Simulation summary

With r2SCAN+D3(BJ), we obtain for C₁₇H₁₀N₅O₈Se₄ [No. 2] a Voigt–Reuss–Hill shear modulus of 5.44 GPa, a Hill Young's modulus EH of 14.52 GPa and a Poisson's ratio (Voigt–Reuss–Hill average) of 0.334.
With PET-OMat-S (machine-learned potential), we obtain for Sc₂MnCo₃ [No. 65] a Voigt–Reuss–Hill shear modulus of 59.87 GPa, a Hill Young's modulus EH of 154.5 GPa, a Poisson's ratio (Voigt–Reuss–Hill average) of 0.290, a vL (polycrystal) of 5.637 km s⁻¹, a polycrystalline shear wave velocity of 3.066 km s⁻¹ and a Debye temperature (elastic) of 422.8 K.
Calculations on YTaN2O [Ima2] with MACE-MPA-0 (machine-learned potential) yield a Voigt–Reuss–Hill shear modulus of 101.9 GPa, a Hill Young's modulus EH of 259.5 GPa, a ΔE relative to Fmmm of -52.74 meV/atom, a Poisson's ratio (Voigt–Reuss–Hill average) of 0.274, a vL (polycrystal) of 6.318 km s⁻¹ and a polycrystalline shear wave velocity of 3.527 km s⁻¹.
Calculations on Hf₃MoN₃ [No. 160] with PET-MAD-S 1.6 (machine-learned potential) yield a Voigt–Reuss–Hill shear modulus of 98.05 GPa, a Hill Young's modulus EH of 253.8 GPa, a stiffness matrix element C11 of 323.0 GPa, a stiffness matrix element C12 of 131.2 GPa, a stiffness matrix element C13 of 146.3 GPa and a stiffness matrix element C33 of 359.2 GPa.
With PET-OMat-S (machine-learned potential), we obtain for MnAu₄CuGa₂ [No. 123] (remark: not the ground state) a Voigt–Reuss–Hill shear modulus of 14.07 GPa, a Hill Young's modulus EH of 40.48 GPa, a stiffness matrix element C11 of 149.0 GPa, a stiffness matrix element C12 of 67.97 GPa, a stiffness matrix element C13 of 108.4 GPa and a stiffness matrix element C33 of 117.0 GPa.
With PBEsol, we obtain for Cs₂CdPb [No. 63] a Voigt–Reuss–Hill shear modulus of 4.74 GPa, a Hill Young's modulus EH of 12.45 GPa, a Poisson's ratio (Voigt–Reuss–Hill average) of 0.314, a vL (polycrystal) of 1.807 km s⁻¹ and a polycrystalline shear wave velocity of 0.941 km s⁻¹.
Calculations on Al₈P₅Bi₃ [No. 38] with PBEsol yield a Voigt–Reuss–Hill shear modulus of 33.59 GPa, a Hill Young's modulus EH of 86.23 GPa, a Poisson's ratio (Voigt–Reuss–Hill average) of 0.283, a vL (polycrystal) of 5.091 km s⁻¹, a polycrystalline shear wave velocity of 2.799 km s⁻¹ and a Debye temperature (elastic) of 321.4 K.
With PET-OMat-S (machine-learned potential), we obtain for Li₂PbGeS₃Se [No. 35] (Cm-ordered, unlike-pair fraction 44%) a Voigt–Reuss–Hill shear modulus of 9.80 GPa, a Hill Young's modulus EH of 25.30 GPa, a highest phonon frequency at q = 0 for the cell used in the calculation of 384.5 1/cm, a ΔE relative to the Cm ordered structure (50% unlike pairs) of 2.185 meV/atom, a Poisson's ratio (Voigt–Reuss–Hill average) of 0.291 and a vL (polycrystal) of 2.769 km s⁻¹.